MEAM (force field) gives Pt3Al (space group Pm-3m) (-0.8% biaxial strain in the (110) plane) a volume of 14.4 Å³/atom.

PET-MAD-S 1.6 (machine-learned potential) predicts that La2SbTe (space group Cmme, #67) has a formation energy of -1.74 eV/atom.

MACE-MPA-0 (machine-learned potential) gives Y3PS2 (space group C2/m) (C2/m order) a volume of 21.8 Å³/atom.

DFT (PBEsol) predicts that CoGe2 (space group I4/mcm) has a density of states within about 0.2 eV of the Fermi level of 0.423 states/eV per atom, a shear modulus (Hill average) of 78.97 GPa, a Young's modulus (Hill average) of 202.5 GPa, an elastic constant C11 of 311.1 GPa, an elastic constant C12 of 75.08 GPa and an elastic constant C13 of 84.35 GPa.

PET-OMat-S (machine-learned potential) gives WNi3AlGa (space group P4mm, #99) a shear modulus (Hill average) of 54.81 GPa, a Young's modulus (Hill average) of 149.5 GPa, a Poisson's ratio (Hill average) of 0.363, a longitudinal speed of sound in a polycrystal of 5.035 km/s, a transverse speed of sound in a polycrystal of 2.331 km/s and an elastic Debye temperature of 336.6 K.

DFT (PBEsol) predicts that Pd3Cu3Au2 (space group Cmmm) (+1% biaxial strain in the (001) plane) has a theoretical band gap of 0.00 eV.

rev-vdW-DF2 predicts that TiPt4S4Se6 (space group P3m1, #156) has a density of states within about 0.4 eV of the Fermi level of 0.304 states/eV per atom.

TM gives Hg2Cd3Se3Te2 (space group Cm, #8) (remark: doubtful: it includes the strain energy of another functional's geometry) a formation energy of -0.29 eV/atom.

HLE17 gives TiC (space group P-6m2, #187) (cell parameters taken from MoC) (remark: doubtful) a mean Fermi velocity of 2.577 10⁵ m/s.

r2SCAN meta-GGA predicts that In5PBi4 (space group I-4) (at 3 GPa) has a volume of 33.3 Å³/atom.

PET-OMat-S+D3(BJ) (machine-learned potential) predicts that CS2 (space group Pa-3, #205) has a volume of 26.6 Å³/atom.

DFT-LDA gives BaCuZn2 (space group R3m) a reflectance at 589 nm of 69.72 %, a refractive index at 589 nm of 1.107, an extinction coefficient at 589 nm of 3.192, a refractive index at 193 nm of 0.732 and an extinction coefficient at 193 nm of 1.436.

GAM gives Ni2In (space group Pnma, #62) (+1.5% strain applied along the [001] axis) a theoretical band gap of 0.00 eV.

GLLB-SC predicts that CsBrF6 (space group R-3m) (+3% uniaxial strain along [0001], other dimensions held) (remark: doubtful) has a mean electron effective mass of 3.52 m_e.

r2SCAN meta-GGA predicts that In5Ga3P8 (space group C2/m, #12) has a shear modulus (Hill average) of 40.30 GPa, a Young's modulus (Hill average) of 104.1 GPa, a Poisson's ratio (Hill average) of 0.291, a longitudinal speed of sound in a polycrystal of 4.963 km/s, a transverse speed of sound in a polycrystal of 2.693 km/s and an elastic Debye temperature of 333.7 K.

DFT (PBEsol) gives ZrRuCoAl (space group F-43m, #216) a bulk modulus of 195 GPa.